DFT results

We ran DFT (LDA) on Hf3VS8 (R-3m, no. 166) (remark: doubtful: it includes the strain energy of another functional's geometry) and found that its formation energy per atom is -1.5 eV/atom.

When Ta2RuAl3 (P63/mmc) is calculated with optB88-vdW (remark: doubtful: it includes the strain energy of another functional's geometry), the formation energy per atom is -0.4 eV/atom.

When Mn3Pt2Fe3 (R-3m) is calculated with DFT-PBEsol (remark: not the ground state), the formation energy per atom is 0.0 eV/atom.

We ran DFT-r2SCAN on Rh8FeCo (Cmmm, no. 65) and found that its formation energy per atom is 0.0 eV/atom.

We ran DFT-PBEsol on Sn4Ge2Se3Te3 (P2/m, no. 10) and found that its formation energy per atom is -0.3 eV/atom.

As measured, NbNi3 (δ) has a formation enthalpy of -130 kJ/mol. When γ''-NbNi3 is calculated with RPA@r²SCAN, the formation energy per atom is -0.3 eV/atom.

When SrAg2GeS3Se (P2) is calculated with vdW-DF3-opt2 (remark: doubtful: it includes the strain energy of another functional's geometry), the formation energy per atom is -0.8 eV/atom.

When Sn2GeZnSe4 (Pm, no. 6) is calculated with DFT-HSE06 (remark: doubtful: it includes the strain energy of another functional's geometry), the formation energy per atom is -0.4 eV/atom.

We ran DFT-HSE06 on A15 Mo3Ir (remark: doubtful: it includes the strain energy of another functional's geometry) and found that its formation energy per atom is -0.1 eV/atom.

When NaCaTlGe (F-43m, no. 216) is calculated with DFT-PBEsol, the formation energy per atom is -0.3 eV/atom.

We ran DFT-r2SCAN on CdHg3Ge2Si2P8 (C2) and found that its formation energy per atom is 0.0 eV/atom.

When CoRh3Bi4P4 (P1, no. 1) is calculated with LAK (remark: doubtful: it includes the strain energy of another functional's geometry), the formation energy per atom is -0.2 eV/atom.